As2 Au1 Nd1 (Pnma) | DFT (r2SCAN) | bulk modulus: 73 GPa
Ge6 Ir4 Sr1 (I-42m) | DFT (r2SCAN) | mean interband ε2 from 800 to 2500 nm: 9.4
Cu3 Pd2 Ti2 (C2/m) | DFT (r2SCAN) | resistivity times mean free path along worst axis: 46.0 ×10⁻¹⁶ Ω m²
Ni5 Si3 Sr1 (Cmcm) | DFT (r2SCAN) | computed band gap: 0.00 eV